First-principles data

[r2SCAN molecular dynamics] F/W(110) at a coverage of 21.2 atoms/nm², recoil ejection of F from the surface, kick along the outward normal to the F atom, which has 1 F-W bond to the surface and is outermost, 0.85 nm² cell at 0 K, one trajectory after a recoil of 6.779 eV: maximum force opposing ejection of the F atom = 4.84 eV/Å, outward normal displacement of F at peak force = 0.44 Å, zenith angle of the direction of travel as the ejected F clears the surface = 8 degrees, parallel kinetic energy E_∥ of F on clearing the surface = 0.01 eV, lattice kinetic energy as the departing F atom clears the slab = 0.57 eV, maximum atomic displacement in the slab as the F atom clears the surface = 0.45 Å